| Crystal | Space group | Method | Remark | Result |
|---|---|---|---|---|
| hexagonal Nd₃Fe₂Ni₉B₄ | No. 191 | r²SCAN | 4f moments left out | highest magnetic moment on any atom 3.00 Bohr magnetons; Js 0.29 T; unsigned degree of spin polarisation at EF 27 %; energy change from FM to the most stable non-FM ordering 42.1 meV per magnetic atom |
| LiCuMnTe2 | Fdd2 | r²SCAN | - | highest magnetic moment on any atom 4.30 Bohr magnetons; Js 0.00 T; energy change from FM to the most stable non-FM ordering -80.6 meV per magnetic atom |
| RbTiCl3 | P-6m2 | r2SCAN+rVV10 | - | highest magnetic moment on any atom 0.71 Bohr magnetons; Js 0.00 T; energy change from FM to the most stable non-FM ordering -5 meV per magnetic atom |
| trigonal Rb₃Pd₂PtF₉ | No. 164 | r²SCAN | - | highest magnetic moment on any atom 1.18 Bohr magnetons; Js 0.00 T |
| cubic MnCo₃N | No. 221 | r²SCAN | - | highest magnetic moment on any atom 3.88 Bohr magnetons; Js 1.87 T; unsigned degree of spin polarisation at EF 15 % |
| orthorhombic KRuWO₆ | No. 46 | r2SCAN+U | - | highest magnetic moment on any atom 1.41 Bohr magnetons; Js 0.00 T; energy change from FM to the most stable non-FM ordering -33 meV per magnetic atom |
| triclinic MoTcCl₇ | No. 1 | r2SCAN+rVV10 | - | highest magnetic moment on any atom 1.54 Bohr magnetons; Js 0.00 T |
| TlFeCl4 | Cm | r2SCAN+U+rVV10 | - | highest magnetic moment on any atom 3.96 Bohr magnetons; Js 0.00 T; energy change from FM to the most stable non-FM ordering -135 meV per magnetic atom |